First-principles data

Sc4Zr2Al2SiC (I4/mmm) by r²SCAN => mean density of states in a window of roughly ±0.4 eV centred on E$_F$ 0.424 states/eV per atom, G$_H$ 60.44 GPa, Young's modulus (Voigt–Reuss–Hill average) 148.8 GPa, ΔH$_{mix}$ relative to Sc$_2$ZrAlC (P4/mmm) and Sc$_2$ZrAlSi (P4/mmm) 0.596 meV/atom, ν$_H$ 0.231, polycrystalline longitudinal sound velocity 6.918 km/s
ZrTiMoCu (F-43m), Ta substituting for Ti, 1 in 8 by M06-SX => mean density of states in a window of roughly ±0.4 eV centred on E$_F$ 0.535 states/eV per atom